Calculated properties

* Ti3MoSi4 in Pm, #6, (001) in-plane biaxial strain of -4.5%, no out-of-plane cell relaxation: DFT-PBEsol N(E) within ~0.2 eV of E_F 0.508 states/eV per atom, E(ε) − E(0) 86.17 meV/atom, direction-averaged in-plane stress σ_ip (positive for tension) -23.36 GPa
* ScTaMoIr in F-43m, #216, lattice parameters set to TiTaMoIr values: PET-OMat-S (machine-learned potential) B_0 240 GPa